formula & case & functional & remark & net Pt GPC at 100 °C [atoms/nm²] & net Pt GPC at 200 °C [atoms/nm²] & net Pt GPC at 300 °C [atoms/nm²] & net Pt GPC at 400 °C [atoms/nm²] \\
\hline
thermal ALD of Pt on Pt(111) from Pt(CH3)2(CO)2, then CH3OH & doses: 10 Pa for 2 s then 100 Pa for 10 s, with 5 s purges & a mean-field microkinetic model on rev-vdW-DF2 (worse than guessing on published processes) & this model missed its lab check; the model has no sink for the precursor's carbon, so any that stays limits growth; saturation is unsure, as dense layers rebuild the surface; no growth of Pt, with solid C favoured; that may be false, as this functional puts deposition too far uphill & 0.00 & 0.00 & 0.00 & 0.00 \\